LaVO4 (I41/a), started as I41/a by r2SCAN => formation energy -3.32 eV per atom
BaAgInSn2 (Imm2) by GAM => formation energy -0.17 eV per atom
AgHg2InTe4 (I-42m) by LDA (remark: doubtful: it includes the strain energy of another functional's geometry) => formation energy -0.17 eV per atom
Al2NP (R3m) by LDA => formation energy -0.81 eV per atom
SrNb2Pt2 (I4/mmm) by vdW-DF3-opt2 => formation energy -0.33 eV per atom
Cu2HgPbTe4 (I-42m) by PBEsol+D3(BJ) (remark: doubtful: it includes the strain energy of another functional's geometry) => formation energy 0.05 eV per atom
Y2PtAl3 (R-3m) by BEEF-vdW => formation energy -0.80 eV per atom
InSbO4 (Cmcm) by HSE06 => formation energy -1.30 eV per atom
Ti6GaSn2 (P-62m) by PBEsol => formation energy -0.39 eV per atom
YInSc2Al2N6 (Cm) by r²SCAN+SOC => formation energy -1.37 eV per atom
Cr3Fe3Ir2N2 (Fmmm) by r2SCAN (remark: doubtful: the run may have ended in a false, metastable or unconverged electronic or spin state) => formation energy -0.09 eV per atom
YSc3Cu4Si4 (C2/m) by r2SCAN => formation energy -0.68 eV per atom
In4Ga2P3As3 (P3m1) by PBEsol => formation energy -0.22 eV per atom
SnGe2Si2 (Imm2) by AM05+SOC (remark: doubtful: it includes the strain energy of another functional's geometry) => formation energy 0.09 eV per atom
Al3InPAs3 (Cm) by PET-OMat-S (machine-learned potential) => formation energy -0.16 eV per atom
KBSiS4 (I-4) by PBEsol => formation energy -0.69 eV per atom